Calculated properties

Sb2SeSI2 (space group Pmc21) by HSE06 (remark: doubtful: it includes the strain energy of another functional's geometry) → formation energy referenced to the Pnma phases of SbSeI and SbSI 3.160 meV atom⁻¹